Calculated properties

r2SCAN meta-GGA predicts that the (010) surface of C5 O1 Zr6 [C2/m, No. 12] (14.8 Å film) has a workfunction of 3.40 eV.
DFT-LDA predicts that the (110) surface of Ga1 Pd1 Y2 [Fm3̄m, No. 225] (5.0 Å film) has a workfunction of 3.42 eV.
DFT (PBEsol) predicts that the (010) surface of Zr2Ta2MoC5 [Imm2] (9.0 Å film) has a workfunction of 3.58 eV.
r2SCAN meta-GGA predicts that the (101̄0) surface of Cu2 Ga1 Zr1 [P6₃/mmc, No. 194] (3.6 Å film) has a workfunction of 3.72 eV.
r2SCAN+SOC predicts that the (010) surface of Ba3 Ge4 [Immm, No. 71] (12.4 Å film) has a workfunction of 3.29 eV.
r2SCAN meta-GGA gives the (001) surface of UWC2 [Pnma] (11.0 Å film) a workfunction of 4.87 eV.
r2SCAN+rVV10 gives the (001) surface of B1 N1 Zr2 [Cmcm, No. 63] (12.7 Å film) a workfunction of 3.31 eV.
SCAN+rVV10 predicts that the (101) surface of Ru5 Si1 Ti4 [P4/mmm, No. 123] (11.9 Å film) has a workfunction of 3.71 eV.
r2SCAN+SOC gives the (110) surface of Au3 Sn2 Sr1 [C2/m, No. 12] (9.2 Å film) a workfunction of 3.60 eV.
DFT (PBEsol) gives the (10-10) surface of HfMo2N3 [P6322] (8.7 Å film) (remark: doubtful: the differences between the cells may be largely numerical noise or rounding) a workfunction of 3.47 eV.
SCAN+rVV10 predicts that a (110)-oriented film of Au1 Cu1 Mg1 Y1 (about 7 Å thick) (remark: doubtful) has a workfunction of 3.48 eV.
r2SCAN meta-GGA gives the (101) surface of B11 TiAg [P4/nmm, No. 129] (8.1 Å film) a workfunction of 4.13 eV.
PBEsol+D3(BJ) predicts that the (010) surface of Se1 Te1 [P2₁2₁2₁, No. 19] (16.4 Å film) has a workfunction of 4.68 eV.
rVV10 gives an ultrathin sheet of Hf4 Se8 Te2 Zr1 [Cm, No. 8] (2 layers) a workfunction of 5.11 eV.
r2SCAN meta-GGA gives the (112̄0) surface of Ca1 Ga1 Pt1 [P6̄m2, No. 187] (4.3 Å film) a workfunction of 3.22 eV.
MGGAC gives a (110) film of LaYInGa (about 8 Å thick, with Pb for the outermost In) a workfunction of 3.79 eV.
r2SCAN meta-GGA predicts that the (001) surface of Ca1 Ge1 Pt1 [P2₁/c, No. 14] (7.0 Å film) has a workfunction of 3.82 eV.
BEEF-vdW gives the (010) surface of Fe1 Ni1 Se4 [P2₁/c, No. 14] (11.6 Å film) a workfunction of 4.96 eV.
vdW-DF-C09 gives the (100) surface of LaRh2SbAs [P4/nmm] (8.8 Å film) a workfunction of 3.88 eV.
r2SCAN meta-GGA gives a (10-10) film of ZrAuIn (about 12 Å thick (on the ordered crystal's own axes), with Ag for the outermost Au) a workfunction of 3.92 eV.
r2SCAN meta-GGA gives the (101̄1) surface of Hf2 S1 [P6₃/mmc, No. 194] (8.4 Å film) a workfunction of 4.12 eV.
DFT (PBEsol) gives the (110) surface of Au2 Zr1 [I4/mmm, No. 139] (12.5 Å film) a workfunction of 4.45 eV.
v2-sregTM gives the (010) surface of Mo1 Ti1 [Pmmn, No. 59] (7.9 Å film) a workfunction of 3.62 eV.
r2SCAN+SOC predicts that the (10-10) surface of BaCu2Si [P63/mmc] (3.6 Å film) (remark: doubtful) has a workfunction of 3.02 eV.